Computed values

Calculations on an In atom (bonded to 5 O and 1 H; to 6 O without the defect; 2.03 Å from the defect) at interstitial H (charge -1; as H on metal; nearest metals In at 1.9 Å, In at 2.0 Å, Zn at 2.7 Å, In at 2.9 Å and In at 3.5 Å) in amorphous In-Zn oxide (In:Zn = 5:1) with r²SCAN (remark: such values missed their lab check, which had only other elements; a learned potential made the glass; usually not the lowest form at this charge; includes a lasting rearrangement of the glass) yield a quadrupole coupling C_Q of ¹¹⁵In of -99 MHz and a field-gradient asymmetry η of 0.82. With r²SCAN, we obtain for an In atom (neighbours O at 2.06, 2.10, 2.16, 2.16 and 2.31 Å; nearest metal In at 3.13 Å; 2.87 Å from the defect) at interstitial H (charge +1; as a hydroxyl; nearest metals In at 2.6 Å, In at 2.7 Å, In at 2.8 Å, In at 2.9 Å and In at 2.9 Å) in In2O3 with an amorphous structure (remark: such values missed their lab check, which had only other elements; a learned potential made the glass) a quadrupole coupling C_Q of ¹¹⁵In of -311 MHz and a field-gradient asymmetry η of 0.51. With LAK on r2SCAN geometries, we obtain for an In atom (bonded to 5 O; to 4 O without the defect; 2.63 Å from the defect) at an O vacancy holding one H (charge -1; as H on metal; the missing O was bonded to 1 In and 2 Ga; nearest metals Ga at 2.0 Å, Ga at 2.2 Å, In at 2.3 Å, In at 2.8 Å and In at 3.5 Å) in amorphous indium gallium oxide with an atomic In:Ga ratio of 1:1 (remark: such values missed their lab check, which had only other elements; a learned potential made the glass; metals trap two of the electrons, and in HSE06 such forms are almost never as stable as charge +1; includes a lasting rearrangement of the glass) a quadrupole coupling C_Q of ¹¹⁵In of -303 MHz. With r²SCAN, we obtain for an In atom (bonded to 5 O at 2.04 to 2.18 Å) in amorphous indium gallium oxide with an atomic In:Ga ratio of 2:1 (defect-free, quenched sample 7) (remark: such values missed their lab check, which had only other elements; a learned potential made the glass; the sign means little, as η is near 1) a quadrupole coupling C_Q of ¹¹⁵In of 171 MHz and a field-gradient asymmetry η of 0.95. Calculations on an In atom (bonded to 6 O; 3.44 Å from the defect) at an O vacancy with one H 2.3 Å away (charge -1; as H on metal; the missing O was bonded to 1 In and 3 Zn; the metals nearest to the vacant site are In at 1.5 Å, Zn at 1.7 Å, Zn at 1.9 Å, Zn at 2.4 Å and Zn at 3.4 Å) in amorphous indium zinc oxide with an atomic In:Zn ratio of 1:1 with r²SCAN (remark: such values missed their lab check, which had only other elements; a learned potential made the glass; it may ionize in a larger cell; metals trap two of the electrons, and in HSE06 such forms are almost never as stable as charge +1) yield a quadrupole coupling C_Q of ¹¹⁵In of 254 MHz and a field-gradient asymmetry η of 0.37. With HSE06 on r2SCAN geometries, we obtain for an In atom (bonded to 5 O at 2.07 to 2.23 Å) in amorphous indium zinc oxide with an atomic In:Zn ratio of 2:1 (defect-free, quenched sample 6) (remark: such values missed their lab check, which had only other elements; a learned potential made the glass) a quadrupole coupling C_Q of ¹¹⁵In of -217 MHz. Calculations on an In atom (bonded to 5 O; 3.77 Å from the defect) (the lower in coupling of 2 such) at interstitial H (charge -1; as H on metal; nearest metals Ga at 1.6 Å, In at 2.0 Å, Zn at 3.0 Å, Ga at 3.1 Å and In at 3.5 Å) in amorphous In-Ga-Zn oxide (In:Ga:Zn = 2:3:1) with LAK on r2SCAN geometries (remark: such values missed their lab check, which had only other elements; a learned potential made the glass; usually not the lowest form at this charge; includes a lasting rearrangement of the glass) yield a quadrupole coupling C_Q of ¹¹⁵In of -160 MHz. With HSE06 on r2SCAN geometries, we obtain for an In atom (bonded to 6 O; 2.63 Å from the defect) at interstitial H (charge -1; as a hydroxyl; nearest metals Ga at 2.3 Å, Ga at 2.5 Å, Ga at 2.6 Å, Zn at 2.6 Å and In at 2.6 Å) in amorphous In-Ga-Zn oxide (In:Ga:Zn = 2:1:2) (remark: such values missed their lab check, which had only other elements; a learned potential made the glass; metals trap two of the electrons, and in HSE06 such forms are almost never as stable as charge +1; includes a lasting rearrangement of the glass) a quadrupole coupling C_Q of ¹¹⁵In of 217 MHz.